Calculated properties

Calculations on ZnEt2 adsorbed on β-Si3N4(10-10) with 4.5 NH2 and 4.5 NH per nm² (undissociated, 0.76 molecules/nm²) with rev-vdW-DF2//r2SCAN+rVV10 (remark: not checked against measurements) yield an adsorption energy E_ads (negative = exothermic) of -0.83 eV. Calculations on one CO2 molecule in vitreous As2Se3 (solute at rest in its lowest-energy site in one amorphous cell, centred 2.37 Å from the nearest atom of the solute-free host, minimum solute–host separation r(O–As) = 2.97 Å) with r2SCAN+rVV10 (remark: a learned potential made the glass) yield a harmonic vibrational frequency of the guest's 7th highest mode with the glass atoms frozen of 120 1/cm, a harmonic vibrational frequency of the guest's 8th highest mode with the glass atoms frozen of 100 1/cm and a harmonic vibrational frequency of the guest's 9th highest mode with the glass atoms frozen of 70 1/cm. With HISS, we obtain for a Si dangling bond (backed by two O and one Si) with added S near the interface of SiO2 on Si(110) (at a depth of 1.4 Å in amorphous SiO2 from interface 1) (remark: one site in one model; the site was built around H, so may be tight; a lower structure may be missing; the passivant also bonds to other atoms; not checked against measurements) a dissociation energy for release of a free S atom, defect charge q = +1 in both initial and final states of 2.87 eV, a dissociation energy for release of a free S atom, defect charge q = 0 in both initial and final states of 3.06 eV, a dissociation energy for release of a free S atom, defect charge q = -1 in both initial and final states of 4.85 eV, a sulfur binding energy referenced to the free atom for a Fermi level at the silicon valence band edge (positive when bound) of 2.87 eV, a dissociation energy to release a free S atom with the Fermi level at midgap of Si (positive if bound) of 3.57 eV and a binding energy relative to an isolated S atom with the Fermi level at the Si conduction band minimum (positive = bound) of 4.34 eV. Calculations on an O atom (bonded to 2 Ga and 1 Zn; 3.55 Å from the defect) at an O vacancy holding one H (charge -1; as H on metal; the missing O was bonded to 1 In, 1 Ga and 2 Zn; nearest metals Zn at 1.5 Å, Ga at 1.7 Å, Zn at 2.0 Å, In at 2.6 Å and Ga at 3.5 Å) in amorphous In-Ga-Zn oxide (In:Ga:Zn = 1:3:6) with HSE06 on r2SCAN geometries (remark: such values missed their lab check; a learned potential made the glass; metals trap two of the electrons, and in HSE06 such forms are almost never as stable as charge +1) yield a ¹⁷O C_Q of 5.13 MHz.